DFT results

## zinc-blende ZnO, +5.4% shear strain between [001] and [110]
MACE-MPA-0 (machine-learned potential) results
strain energy Es: 7.425 meV/atom
tangential stress: 3.572 GPa